First-principles data

wurtzite CdS [P63mc]
functional: DFT-HSE06
calculated lowest direct bandgap: 2.19 eV
measured: band gap 2.4 eV (bulk)

imiterite (Ag2HgS2) [P2_1/c, No. 14]
functional: DFT-r2SCAN
calculated lowest direct bandgap: 0.88 eV